Computed values

Calculations on ordered Mg0.0625Zn0.9375GeAs0.5P1.5 [P1] with r2SCANh yield a bandgap calculated with spin–orbit coupling (SOC) of 1.84 eV, a mass per unit volume of 4.42 g/cm³ and a ΔE vs. competing phases of 7 meV atom⁻¹. Calculations on La16Bi16O47Se [P1] with B3LYP yield a bandgap calculated with spin–orbit coupling (SOC) of 4.00 eV, a mass per unit volume of 6.41 g/cm³ and a ΔE vs. competing phases of 97 meV atom⁻¹. With hybrid DFT (HSE06), we obtain for InSn16(BF4)7F28 [Cm] a bandgap calculated with spin–orbit coupling (SOC) of 4.65 eV. Calculations on TlAu31S16 [R-3m] with B3LYP yield a bandgap calculated with spin–orbit coupling (SOC) of 2.65 eV, a mass per unit volume of 8.77 g/cm³ and a ΔE vs. competing phases of 15 meV atom⁻¹. Calculations on SrMg3Cd8Zn4Te16 [I-4] with HSEsol yield a bandgap calculated with spin–orbit coupling (SOC) of 1.69 eV, a mass per unit volume of 5.29 g/cm³ and a ΔE vs. competing phases of 46 meV atom⁻¹. With HSEsol, we obtain for Tl24SrHg7Br40 [I-4m2] a bandgap calculated with spin–orbit coupling (SOC) of 2.43 eV, a mass per unit volume of 6.92 g/cm³ and a ΔE vs. competing phases of 33 meV atom⁻¹. Calculations on In31SbO48 [R3] with r2SCANh yield a bandgap calculated with spin–orbit coupling (SOC) of 1.05 eV, a mass per unit volume of 7.28 g/cm³ and a ΔE vs. competing phases of 36 meV atom⁻¹. Calculations on Mg7Zn16SnS24 [Pm] with r2SCANh yield a bandgap calculated with spin–orbit coupling (SOC) of 2.91 eV, a mass per unit volume of 3.49 g/cm³ and a ΔE vs. competing phases of 41 meV atom⁻¹. Calculations on ScZn8In7P8S8 [P1] with hybrid DFT (HSE06) yield a bandgap calculated with spin–orbit coupling (SOC) of 1.86 eV, a mass per unit volume of 4.21 g/cm³ and a ΔE vs. competing phases of 94 meV atom⁻¹. With hybrid DFT (HSE06), we obtain for Ca26Hg(O2)27 [I4/mmm] a bandgap calculated with spin–orbit coupling (SOC) of 3.00 eV. Calculations on Ba8Bi15TaO48 [P312] with hybrid DFT (HSE06) yield a bandgap calculated with spin–orbit coupling (SOC) of 2.81 eV. Calculations on Ba8Bi15NbO48 [P312] with hybrid DFT (HSE06) yield a bandgap calculated with spin–orbit coupling (SOC) of 2.80 eV. With hybrid DFT (HSE06), we obtain for Lu16TaV15O64 [I-4m2] a bandgap calculated with spin–orbit coupling (SOC) of 4.53 eV. With hybrid DFT (HSE06), we obtain for La16Ga15SbO48 [R-3] a bandgap calculated with spin–orbit coupling (SOC) of 2.90 eV, a mass per unit volume of 7.19 g/cm³ and a ΔE vs. competing phases of 58 meV atom⁻¹. With hybrid DFT (HSE06), we obtain for ordered K2Ge0.125Si0.875SeS2 [Cm] a bandgap calculated with spin–orbit coupling (SOC) of 3.32 eV. Calculations on Sr24Hf5SiO36 [P-3] with hybrid DFT (HSE06) yield a bandgap calculated with spin–orbit coupling (SOC) of 5.02 eV. With hybrid DFT (HSE06), we obtain for PbZr7O16 [P1] a bandgap calculated with spin–orbit coupling (SOC) of 3.84 eV. Calculations on Zn16Al15SbO16N16 [Cm] with r2SCANh yield a bandgap calculated with spin–orbit coupling (SOC) of 2.85 eV, a mass per unit volume of 4.78 g/cm³ and a ΔE vs. competing phases of 44 meV atom⁻¹. With r2SCANh, we obtain for Mg11Zn24SnO36 [Fmm2] a bandgap calculated with spin–orbit coupling (SOC) of 1.44 eV, a mass per unit volume of 4.91 g/cm³ and a ΔE vs. competing phases of 72 meV atom⁻¹. With hybrid DFT (HSE06), we obtain for K16Na16GeO3(TeO3)15 [P3] a bandgap calculated with spin–orbit coupling (SOC) of 4.72 eV. With hybrid DFT (HSE06), we obtain for K16Na16(TeSO2)(TeO3)15 [P1] a bandgap calculated with spin–orbit coupling (SOC) of 4.46 eV. Calculations on Be8HgCd7Ge16P32 [I-4] with r2SCANh yield a bandgap calculated with spin–orbit coupling (SOC) of 1.72 eV, a mass per unit volume of 4.22 g/cm³ and a ΔE vs. competing phases of 44 meV atom⁻¹. With hybrid DFT (HSE06), we obtain for La16Ga16O47S [Imm2] a bandgap calculated with spin–orbit coupling (SOC) of 4.67 eV, a mass per unit volume of 7.16 g/cm³ and a ΔE vs. competing phases of 49 meV atom⁻¹. With HSEsol, we obtain for CaAg8Mg15Ga8Te32 [I-4] a bandgap calculated with spin–orbit coupling (SOC) of 1.88 eV, a mass per unit volume of 4.84 g/cm³ and a ΔE vs. competing phases of 26 meV atom⁻¹. With HSEsol, we obtain for Mg8Hg8Cd15ZnSe32 [P-4] a bandgap calculated with spin–orbit coupling (SOC) of 1.41 eV, a mass per unit volume of 5.75 g/cm³ and a ΔE vs. competing phases of 13 meV atom⁻¹. With hybrid DFT (HSE06), we obtain for Bi25VO40 [C2] a bandgap calculated with spin–orbit coupling (SOC) of 2.67 eV. With r2SCAN+U, we obtain for PbMn24Si7O32F16 [Cm] a bandgap calculated with spin–orbit coupling (SOC) of 1.38 eV. With r2SCANh, we obtain for TlB15As8P8 [C2] a bandgap calculated with spin–orbit coupling (SOC) of 0.86 eV, a mass per unit volume of 4.72 g/cm³ and a ΔE vs. competing phases of 163 meV atom⁻¹. With hybrid DFT (HSE06), we obtain for PbTe7S8O32 [P1] a bandgap calculated with spin–orbit coupling (SOC) of 2.09 eV, a mass per unit volume of 4.18 g/cm³ and a ΔE vs. competing phases of 172 meV atom⁻¹. With hybrid DFT (HSE06), we obtain for Ag3AuTa12O32 [P222] a bandgap calculated with spin–orbit coupling (SOC) of 3.02 eV, a mass per unit volume of 10.01 g/cm³ and a ΔE vs. competing phases of 52 meV atom⁻¹. With r2SCANh, we obtain for Ga16Al16As31P [Fmm2] a bandgap calculated with spin–orbit coupling (SOC) of 1.88 eV, a mass per unit volume of 4.47 g/cm³ and a ΔE vs. competing phases of 6 meV atom⁻¹. Calculations on Cu4CdZnSn2S8 [P-42m] with hybrid DFT (HSE06) yield a bandgap calculated with spin–orbit coupling (SOC) of 1.22 eV, a mass per unit volume of 4.61 g/cm³ and a ΔE vs. competing phases of 6 meV atom⁻¹.